Calculated properties

Crystal & Space group & System & Method & Remark & Formation enthalpy [eV atom⁻¹] \\
\hline
hexagonal ordered W$_{0.5}$Mo$_{0.5}$Ru$_3$ & P$\bar{6}$m2, No. 187 & - & PET-OMAD-S (machine-learned potential) & - & -0.08 \\
trigonal Mg$_4$As$_2$S & P3m1, No. 156 & P3m1 ordering, 25% unlike pairs & GGA-PBE & - & -0.57 \\
trigonal ordered Mg$_{0.5}$Zn$_{0.5}$O & P3m1, No. 156 & - & MACE-MPA-0 (machine-learned potential) & - & -2.16 \\
monoclinic ordered WS$_{1.5}$Se$_{0.5}$ & P2/m, No. 10 & - & PBE+rVV10L & doubtful: it includes the strain energy of another functional's geometry & -0.80 \\
hexagonal La$_2$Co$_{12}$P$_7$ & P$\bar{6}$, No. 174 & - & GGA-PBE & - & -0.74 \\
tetragonal Ga$_4$Al$_2$P$_3$Bi$_3$ & P$\bar{4}$m2, No. 115 & - & GGA-PBE & - & -0.11 \\
orthorhombic Cs$_2$PbO$_3$ & Cmcm, No. 63 & - & r2SCAN meta-GGA & - & -1.36 \\
orthorhombic Ba$_4$Co$_6$SeO$_{16}$ & Fmm2, No. 42 & - & PBE+U & - & -1.94 \\
tetragonal ZrRuPtSi$_2$ & I$\bar{4}$m2, No. 119 & - & MS2 & - & -0.82 \\
monoclinic Y$_3$Fe$_2$Ga$_9$ & C2/m, No. 12 & - & GGA-PBE & - & -0.47 \\
orthorhombic Fe$_5$Ni$_3$ & Cmmm, No. 65 & - & LAK & doubtful: it includes the strain energy of another functional's geometry & -0.03 \\
orthorhombic RuCo$_2$Ni & Pmm2, No. 25 & - & GGA-PBE & - & 0.11 \\
MoZr2TiSi8 & Amm2 & - & WC & doubtful: it includes the strain energy of another functional's geometry & -0.55 \\
ScGaO3 & C2/m & - & r2SCAN meta-GGA & doubtful: it includes the strain energy of another functional's geometry & -2.98 \\
Ti3IrSi4 & Pm & - & PET-OMat-S (machine-learned potential) & - & -0.63 \\
PdNi & P-3m1 & - & GGA-PBE & doubtful: it includes the strain energy of another functional's geometry & 0.10 \\